First-principles data

crystal & case & method & remark & result \\
\hline
CHNH on Cu(111) & - & r2SCAN+rVV10//rev-vdW-DF2 & the same calculation in rev-vdW-DF2 missed its lab check & formation energy E$_{f}$ with respect to gaseous CH$_{4}$, NH$_{3}$ and H$_{2}$ 2.35 eV \\
dissociative electron capture by Al(SiH$_{3}$) to form Al + SiH$_{3}$⁻ in the gas phase & - & B2GP-PLYP-D3(BJ)//ωB97X-D3(BJ) & not checked against measurements & E$_{th}$ (thermochemical, 0 K) 1.14 eV \\
GaCl$_{3}$/Ge(100) adsorption system, bare p(2×2) substrate with buckled dimers & adsorbed without dissociation, 0.78/nm² & r2SCAN+rVV10 & - & shortest interfacial Cl-Ge bond, adsorbate Cl to substrate Ge 2.41 Å; shortest interfacial Ga-Ge bond, adsorbate Ga to substrate Ge 2.41 Å; largest change in Ga–Cl bond distance upon adsorption 0.343 Å \\
CH$_{3}$NH$_{2}$(a) → CH$_{2}$NH$_{2}$(a) + H(a) on Al$_{3}$Sc(111)-Al/Sc & - & harmonic transition-state theory on r2SCAN+rVV10//rev-vdW-DF2 & the same calculation in rev-vdW-DF2 missed its lab check on barriers & log10 of the forward rate constant in s⁻¹ at 200 °C -1.5; log10 of the forward rate constant in s⁻¹ at 300 °C 0.9; log10 of the forward rate constant in s⁻¹ at 400 °C 2.6; log10 of the reverse rate coefficient in s⁻¹ per surface site at 300 °C, for unit coverages of the reacting species 1.3; log10 γ at 300 °C, γ = reaction probability per gas-surface collision -5.1 \\
Langmuir–Hinshelwood step acac(a) + CH$_{3}$OH(a) → Hacac(a) + CH$_{3}$O(a) over Mo(110) & Hacac: acetylacetone (enol), acac: acetylacetonate & harmonic transition-state theory on r2SCAN+rVV10//rev-vdW-DF2 & the same calculation in rev-vdW-DF2 missed its lab check on barriers; a lower minimum lies just before the saddle & log10(k$_{f}$/s⁻¹) at 200 °C, per site at unit coverages 10.6; log10(k$_{f}$/s⁻¹) at 300 °C, per site at unit coverages 10.7; log10(k$_{f}$/s⁻¹) at 400 °C, per site at unit coverages 10.8 \\
Al(CH$_{3}$)F$_{2}$/γ-TiAl(110) (Al-terminated) & - & r2SCAN+rVV10//rev-vdW-DF2 & the same calculation in rev-vdW-DF2 missed its lab check; the slab's lower magnetic state isn't used & binding energy to the surface (negative if bound) -2.18 eV; formation energy w.r.t. Al(s) + CH$_{4}$(g) + HF(g) + H$_{2}$(g) -4.21 eV \\
reaction IrH(CO)$_{2}$(g) → IrH(CO)(g) + CO(g) & - & ωB97M-V//ωB97X-D3(BJ) & not checked against measurements & dissociation energy at 0 K 2.00 eV \\
clean W(110) surface & reaction Mo(NtBu)2(NMe2)2 → Mo(NtBu)2(NMe2)* + NMe2* (Mo(NtBu)2(NMe2)2 = bis(tert-butylimido)bis(dimethylamido)molybdenum) at a full inhibitor layer of bis(dimethylamino)dimethylsilane (bound by SiMe2(NMe2)2 → SiC4H12N* + C2H6N*; 1.3 per nm²), lateral cell area 1.48 nm², under 10 Pa of gas & transition-state theory on rev-vdW-DF2//r2SCAN+rVV10 & not checked against measurements; a product has no bond to the surface, and might desorb; the inhibitors move aside, over an unknown barrier; with estimated vibrations & log10(net TOF / s⁻¹) at 150 °C, without competing reactions -39.4; log10(net TOF / s⁻¹) at 250 °C, without competing reactions -33.1; log10(net TOF / s⁻¹) at 350 °C, without competing reactions -28.8 \\